molybdenum tin silicide (MoSnSi) in P3₂12, -3% biaxial strain in the (0001) plane; MACE-MPA-0 (machine-learned potential); lowest ω_opt(Γ) (< 0 if imaginary) 72.73 cm-1
MgSiO3 in Cm; rigid-ion Morse (force field) (remark: doubtful: it relaxed to a cell whose proportions differ from the given one's by over 8%); lowest ω_opt(Γ) (< 0 if imaginary) -156.3 cm-1
hexagonal BN, -2.4% uniaxial strain along [1-100], other dimensions held; rev-vdW-DF2; lowest ω_opt(Γ) (< 0 if imaginary) 36.28 cm-1
Ti-Al compound TiAl₂ in Cmmm, -2.4% uniaxial strain along [100]; PBE; lowest ω_opt(Γ) (< 0 if imaginary) 219.3 cm-1
B₂NP in P3m1; PET-OMat-S (machine-learned potential); lowest ω_opt(Γ) (< 0 if imaginary) 269.6 cm-1
ordered Si₀.₅Ge₀.₅ in P3m1, at 2 GPa; PET-OMAD-S (machine-learned potential); lowest ω_opt(Γ) (< 0 if imaginary) 57.17 cm-1
sodium samarium nickel silicide (NaSmNi₄Si₂) in P6̄m2; PET-OMat-S (machine-learned potential); lowest ω_opt(Γ) (< 0 if imaginary) 54.03 cm-1
beryllium hydride (BeH₂) in P3₁21; SevenNet-l3i5 (machine-learned potential); lowest ω_opt(Γ) (< 0 if imaginary) 253.7 cm-1